Computed values

We ran r²SCAN on neutral oxygen at an interstitial site (Oᵢ) in intermetallic Ni₃Fe in No. 8 (in the nickel-rich limit, using a cell of 32 atoms) and found that its formation energy is 0.04 eV.
When palladium nickel germanide (Pd₃Ni₅Ge₄) in No. 6 is calculated with r²SCAN, the density of states within about 0.4 eV of the Fermi level is 0.476 states/eV per atom.
We ran r²SCAN+rVV10 on platinum nickel sulfide (PtNiS₄) in No. 2 and found that its density of states within about 0.4 eV of the Fermi level is 0.289 states/eV per atom.
When BaTeSe₂(001) in No. 15 (10.8 Å slab) is calculated with HSE, the calculated smallest direct gap is 1.349 eV.
We ran GGA-PBEsol on GeSc₂Te₄(100) in No. 119 (14.6 Å slab) and found that its ionization energy is 4.79 eV.
When the (11-20) surface of BaSrIrGa in R3m (8.7 Å film) is calculated with LDA, the density of states within about 0.2 eV of the Fermi level is 0.725 states/eV per atom.
We ran HISS on a thin (001)-oriented layer of intermetallic Ca₃InGa (~8 Å slab cut parallel to the {110} planes of the tetragonal parent structure) and found that its density of states within about 0.2 eV of the Fermi level is 0.622 states/eV per atom.
When a neutral Pt vacancy (site 2 of 4) in Pt9Pd2Au in P4/mmm (24-atom cell, from the pure elements) is calculated with HSE (remark: doubtful: it includes the strain energy of another functional's geometry), the formation energy is 0.89 eV.
We ran r²SCAN on Zr substituting for Ta in Ti3TaC2N2 in R-3m (1 in 4) and found that its lattice constant a is 3.068 Å, its lattice constant c is 29.98 Å, its mean distance from the doped site to its 6 nearest neighbours is 2.253 Å and its change in volume per atom is 1.066 %.
We ran GGA-PBEsol on a (11-20) film of HgGeS (about 9 Å thick, with Pb for the outermost Ge) and found that its electron affinity is 3.59 eV.
We ran r²SCAN on silver-site cobalt (Co_Ag) in silver dichromate in No. 12 (1-in-6 replacement) and found that its net spin moment of the cell is 4 μB and its largest spin moment on one atom is 2.553 μB.
When a thin (110)-oriented layer of iridium platinum germanide (IrPtGe₄) (around 8 angstroms thick, outermost iridium swapped out for ruthenium) is calculated with optB88-vdW, the work function is 4.80 eV.
We ran WC on Ca₂BN₂F(001) in No. 62 (9.9 Å slab) (remark: doubtful: it includes the strain energy of another functional's geometry) and found that its surface energy is 0.89 J/m².
We ran PBEsol+SOC on intermetallic CoPt₄Zn(110) in No. 123 (5.8 Å slab) and found that its density of states within about 0.2 eV of the Fermi level is 1.162 states/eV per atom, its largest spin moment on one atom is 2.024 μB and its largest orbital moment on one atom, in size is 0.150 μB.
When Sn₇GeSi₆ in No. 160 is calculated with vdW-DF3-opt1, the density of states within about 0.4 eV of the Fermi level is 0.159 states/eV per atom.
We ran r²SCAN on the (100) surface of potassium nickel chloride (K₂NiCl₄) in No. 139 (11.8 Å slab) and found that its surface energy is 0.22 J/m².
We ran r²SCAN+D3(BJ) on hafnium-site sodium (Na_Hf) in cotunnite hafnium oxide in No. 62 (1-in-8 replacement) and found that its net spin moment of the cell is 3 μB and its largest spin moment on one atom is 0.687 μB.
When S substituting for P in Y6SbP2Se3 in P-1 (1 in 6) is calculated with GGA-PBEsol, the density of states within about 0.4 eV of the Fermi level is 0.338 states/eV per atom.
We ran r²SCAN+SOC on the (110) surface of BaSrAgBi in F-43m (5.7 Å film) (remark: doubtful) and found that its calculated smallest direct gap is 0.665 eV.
We ran GGA-PBEsol on intermetallic BaZnGa(112̄0) in No. 194 (4.4 Å slab) and found that its density of states within about 0.2 eV of the Fermi level is 1.328 states/eV per atom.
We ran GGA-PBEsol on a neutral Cu vacancy in RuCuAl3 in I4mm (25-atom cell) and found that its density of states within about 0.4 eV of the Fermi level is 0.269 states/eV per atom.
When germanium-site gallium (Ga_Ge) in Cu₂FeGeSe₄ in No. 42 (1-in-4 replacement) is calculated with GGA-PBEsol, the density of states within about 0.4 eV of the Fermi level is 0.426 states/eV per atom, the net spin moment of the cell is 0.043 μB and the largest spin moment on one atom is 3.046 μB.
We ran r²SCAN on indium aluminum carbide (InAl₂C) in No. 194 and found that its lowest optical phonon at the zone centre (negative if imaginary) is 44.52 cm⁻¹.
When arsenic-site germanium (Ge_As) (site 2 of 2) in In₆PAs₂Sb₃ in No. 156 (1-in-6 replacement) is calculated with r²SCAN, the lattice constant a is 4.446 Å, the lattice constant c is 21.94 Å, the mean distance from the doped site to its 4 nearest neighbours is 2.628 Å and the change in volume per atom is -0.137 %.
When the (100) surface of Sc5SiS5 in C2/m (16.5 Å film) is calculated with HSE, the work function is 3.48 eV.
We ran LDA on Au2Zn2In in P4/mbm and found that its density of states within about 0.4 eV of the Fermi level is 0.295 states/eV per atom.
We ran LDA on AlTiSiN in No. 186 (remark: doubtful: it includes the strain energy of another functional's geometry) and found that its formation energy is -0.70 eV per atom.
We ran GGA-PBEsol on ordered AlP₀.₆₂₅As₀.₃₇₅ in No. 6 (remark: doubtful) and found that its electron effective mass is 0.31 electron masses.
When Y₃Ag₃Si₂Ge(101̄0) in No. 189 (12.1 Å slab) is calculated with r²SCAN, the calculated band gap is 0.00 eV.
When intermetallic LaAu₂ZnAl in No. 119 is calculated with PET-OMAD-S (machine-learned potential), the formation energy is -0.63 eV per atom.
When cadmium-site bismuth (Bi_Cd) in cadmium silicon phosphide chalcopyrite (1-in-10 replacement) is calculated with GGA-PBEsol (remark: doubtful), the net spin moment of the cell is 0.257 μB and the largest spin moment on one atom is 0.037 μB.
We ran PET-MAD-S 1.6 (machine-learned potential) on CsGeSbBr₆(112̄0) in No. 149 (7.2 Å slab) and found that its surface energy is 0.05 J/m².